GW (G0W0@HSE06) run on In5SnSb3Te (space group P1), start: HSE06 finished: calculated band gap = 0.29 eV
r²SCAN with the RPA's correction run on Sr2FeIrO6 (space group P-1), neutral oxygen vacancy finished: energy of a vacancy of O with the RPA's correction = 3.17 eV
DFT (r2SCAN) run on MoIr2 (space group Pnma), (0 1 0)-oriented surface finished: work function = 5.08 eV
r²SCAN+rVV10 run on ZrMoGe (space group Pnma) finished: bulk modulus = 183 GPa
learned potential, on a structure that it relaxed and DFT didn't run on Zr2ZnAs (space group P21/m), (011) surface finished: adsorption energy of CO by a learned potential, on a structure that it relaxed and DFT didn't = -1.96 eV
r²SCAN+rVV10 run on BaCuScTe3 (space group Cmcm) finished: density = 6.01 g/cm³, energy above competing phases = -28 meV/atom, cohesive energy = 4.38 eV/atom
r²SCANh run on Ag40GaSb7S32 (space group Cm) finished: calculated band gap = 1.56 eV
r²SCAN+rVV10 run on Ba19Ga9N9 (space group C2/m), (5 1 -1)-oriented surface finished: surface energy = 0.59 J/m²
r²SCAN+rVV10 run on C2N2S (space group Cmce), (1 1 3)-oriented surface (remark: perhaps lowered by a distortion) finished: surface energy = 0.12 J/m²
hybrid DFT (HSE06) run on BaZnSbF (space group P4/nmm) finished: calculated band gap = 0.10 eV
r²SCAN+U run on La2MgMnO6 (space group R-3) finished: volume = 11.7 Å³ per atom
DFT (r2SCAN) run on D023 HfAl3 (space group I4/mmm), (114) surface (remark: on (114), next to Hf) finished: barrier to splitting adsorbed CH4 in r2SCAN = 1.01 eV, barrier to splitting gaseous CH4 in r2SCAN = 0.836 eV, transition-state energy for splitting CH4 in r2SCAN = 0.84 eV
r²SCAN+rVV10 run on Cu16Mg8RhGe7Te32 (space group I-42m) (remark: the magnetic order is undecided) finished: largest atomic moment = 0.44 μB, magnetisation = 0.01 T, lead of parallel spins over the best other order = 0.0 meV per magnetic atom
DFT (r2SCAN) run on ScPd (space group Pm-3m), (221) surface finished: work function = 3.44 eV
G0W0@r²SCAN, before the exciton run on Li2CaSiO4 (lithium calcium silicate) (space group I-42m) finished: calculated band gap by G0W0, before the exciton = 8.61 eV
r²SCAN+rVV10 run on ordered ZnTe0.5S0.5 (space group Cm) finished: volume = 23.4 Å³ per atom
r²SCAN+rVV10 run on Ca5Ge2Bi (space group I4/mcm) finished: formation energy = -0.87 eV per atom
DFT (r2SCAN) run on BaLa2Mn6Si6 (space group I4/mmm) finished: net magnetic moment = 0.00 μB per atom
DFT (r2SCAN) run on ScFeGa5 (space group P4/mmm) finished: formation energy = -0.36 eV per atom
DFT (r2SCAN) run on ordered In0.75Al0.25N (space group Cm), manganese interstitial (remark: may include the filling of a band, with the framework broken) finished: binding energy of one added Mn atom = -3.10 eV
r²SCAN+rVV10 run on AuPO4 (space group C2/c) finished: density = 6.00 g/cm³, energy above competing phases = -116 meV/atom, cohesive energy = 4.58 eV/atom
DFT (r2SCAN) run on V6RuGa (space group P4/mmm) (remark: the magnetic order is undecided) finished: net magnetic moment = 0.03 μB per atom
hybrid DFT (HSE06) run on CdInPSe (space group Pmn21) finished: calculated least direct gap = 1.34 eV, calculated band gap with spin-orbit coupling = 1.29 eV
DFT (r2SCAN) run on Ca7MgIr16O48 (space group P-1) finished: largest atomic moment = 0.73 μB, magnetisation = 0.00 T
hybrid DFT (HSE06) run on Mg2ZnS3 (space group Cc) finished: calculated least direct gap = 4.16 eV
DFT (r2SCAN) run on Y11Al20VO48 (space group F222) (remark: the magnetic order is undecided) finished: largest atomic moment = 1.68 μB, magnetisation = 0.03 T, lead of parallel spins over the best other order = 0.0 meV per magnetic atom
hybrid DFT (HSE06) run on AgCTeO3F3 (space group R-3) finished: calculated band gap = 1.94 eV
r²SCANh run on Bi3GaO6 (space group Cm), NM calculation finished: calculated band gap = 3.56 eV
DFT (r2SCAN) run on HfTiCu (space group P4/nmm), (1 0 2)-oriented surface finished: surface energy = 2.14 J/m²
DFT (r2SCAN) run on Ti4NbNi4P4 (space group I4/m) finished: elongation of the equilibrium shape = 1.03, flatness of the equilibrium shape = 1, share of the equilibrium shape on its main form of face = 26 %, mean surface energy of the equilibrium shape = 2.11 J/m², formation energy of a 5 nm particle = -0.854 eV per atom, sphericity of the equilibrium shape = 0.96
r²SCAN+rVV10 run on CdBeS2 (space group I-42d) finished: volume = 18.8 Å³ per atom
r²SCAN+U run on double perovskite Tb2NiMnO6, (1 1 1)-oriented surface finished: surface energy = 1.57 J/m²